Computed values

According to r2SCAN meta-GGA, an O atom (bonded to 3 Ga at 1.85 to 2.02 Å) in amorphous InGaZnO4 of low density (5.53 g/cm³) (defect-free, quenched sample 8) (remark: such values missed their lab check; a learned potential made the glass) has a quadrupole coupling C_Q of ¹⁷O of 5.41 MHz and a field-gradient asymmetry η of 0.43.

At the HSE06 on r²SCAN geometries level, an O atom (bonded to 1 In and 3 Zn; 3.28 Å from the defect) at an O vacancy holding one H (charge +1; as H on metal; the missing O was bonded to 1 In, 1 Ga and 1 Zn; nearest metals Ga at 1.9 Å, Zn at 2.3 Å, In at 2.6 Å, Zn at 3.0 Å and In at 3.5 Å) in amorphous In-Ga-Zn-O (In:Ga:Zn = 4:2:3) (remark: such values missed their lab check; a learned potential made the glass) shows a quadrupole coupling C_Q of ¹⁷O of -0.93 MHz.

According to HSE06 on r²SCAN geometries, an O atom (bonded to 3 Ga at 1.84 to 2.01 Å) in amorphous Ga2O3 (defect-free, quenched sample 4) (remark: such values missed their lab check; a learned potential made the glass) has a quadrupole coupling C_Q of ¹⁷O of 5.93 MHz.

At the HSE06 on r²SCAN geometries level, an O atom (bonded to 1 In and 3 Zn at 1.88 to 2.14 Å) in amorphous In-Ga-Zn-O (In:Ga:Zn = 1:1:2) (pristine, quenched model 6) (remark: such values missed their lab check; a learned potential made the glass) shows a quadrupole coupling C_Q of ¹⁷O of -1.35 MHz.

At the LAK on r²SCAN geometries level, an O atom (bonded to 2 Ga and 2 Zn at 1.88 to 2.23 Å) in amorphous In-Ga-Zn-O (In:Ga:Zn = 2:1:1) (pristine, quenched model 1) (remark: such values missed their lab check; a learned potential made the glass) shows a quadrupole coupling C_Q of ¹⁷O of 1.70 MHz.

According to LAK on r²SCAN geometries, an O atom (bonded to 4 In; 3.46 Å from the defect) at interstitial H (charge -1; as a hydroxyl; nearest metals Ga at 2.5 Å, Ga at 2.5 Å, In at 2.5 Å, In at 2.6 Å and In at 2.7 Å) in In-Ga-O in the amorphous phase (In:Ga at. ratio 3:1) (remark: such values missed their lab check; a learned potential made the glass; metals trap two of the electrons, and in HSE06 such forms are almost never as stable as charge +1) has a quadrupole coupling C_Q of ¹⁷O of 4.58 MHz.

According to r2SCAN meta-GGA, an O atom (bonded to 3 In and 1 Zn; 3.96 Å from the defect) at an O vacancy holding two H (charge 0; as two H on metals; the missing O was bonded to 2 In and 1 Ga; nearest metals Ga at 1.8 Å, In at 2.1 Å, Zn at 3.0 Å, In at 3.2 Å and Zn at 3.4 Å) in amorphous In-Ga-Zn-O (In:Ga:Zn = 5:1:6) (remark: such values missed their lab check; a learned potential made the glass; includes a lasting rearrangement of the glass) has a quadrupole coupling C_Q of ¹⁷O of -3.04 MHz and a field-gradient asymmetry η of 0.83.

According to LAK on r²SCAN geometries, an O atom (bonded to 1 In and 3 Zn at 1.90 to 2.17 Å) in In-Zn-O in the amorphous phase (In:Zn at. ratio 1:1) (pristine, quenched model 1) (remark: such values missed their lab check; a learned potential made the glass) has a quadrupole coupling C_Q of ¹⁷O of -1.61 MHz.